| Compound | Space group | System | Functional | Remark | Principal ¹¹⁹Sn hyperfine value (smallest in size) [MHz] | Principal ¹¹⁹Sn hyperfine value (middle in size) [MHz] | Principal ¹¹⁹Sn hyperfine value (largest in size) [MHz] |
|---|---|---|---|---|---|---|---|
| rutile SnO₂ | No. 136 | scandium replacing tin (Sc(Sn)), charge 0, spin 1/2, about Cs symmetry, nucleus: Sn with 6 O at 2.05 to 2.07 Å, 4.84 Å from the atom with the most spin, mean of 2 alike | HSE | the isotropic part lacks core polarization | 16.5 | 19.4 | 19.4 |